Computed values

Formula	Symmetry	Theory	Longitudinal sound speed in the polycrystalline material [km s⁻¹]	Speed of sound (shear waves, polycrystal) [km s⁻¹]	Θ_D (elastic) [K]
CSc₆Y₂	Fm3̄m, cubic	SevenNet-0 (machine-learned potential)	4.475	1.835	212.7
AlAsNi	F4̄3m, cubic	PET-OMat-S (machine-learned potential)	5.200	2.314	313.6
Al₄Ge₄ScY₃	Cm, monoclinic	PBEsol	5.689	3.335	410.5
Ni₅V	F4̄3m, cubic	SevenNet-0 (machine-learned potential)	5.496	2.665	395.5
CCu₃In	Pm3̄m, cubic	SevenNet-l3i5 (machine-learned potential)	4.522	1.496	214.3
AlCuTi	Imma, orthorhombic	PBEsol	6.768	3.950	538.6
CsTlCu2BrCl3	P1	PBEsol	1.825	0.909	96.77
TiAlN2	P4/mmm	r2SCAN	10.70	6.458	1021